MoO<sub>2</sub>Br<sub>2</sub>* dissociation to MoO<sub>2</sub>Br* + Br* on H/Mo(110) with 5.3 H atoms/nm², 1.12 nm² cell by harmonic transition-state theory on RPBE//rev-vdW-DF2 (remark: may be too fast, as any rise to the separated fragments isn't counted) => log10 of the reactive sticking probability at 300 °C, assuming no blocking by the layer 0.0
reaction Ru(acac)3* → Ru(CH3C(O)CHC(CH2)O)(acac)2* + H* on Ru(0001) precovered with 3.8 NH per nm², 1.59 nm² cell, acac: acetylacetonate by harmonic transition-state theory on optB88-vdW//rev-vdW-DF2 (remark: the same calculation in rev-vdW-DF2 missed its lab check on clean surfaces' barriers; any barrier to entering the layer is left out; may be too fast, as any rise to the separated fragments isn't counted) => log10 of the reactive sticking probability at 300 °C, assuming no blocking by the layer 0.0